Computed values

According to B3LYP, Sc2Pb4NbBiO12 in Pmm2, orthorhombic (remark: doubtful: it includes the strain energy of another functional's geometry) has a mixing enthalpy with respect to Amm2 ScPb2NbO6 and Amm2 ScPb2BiO6 of 6.813 meV/atom.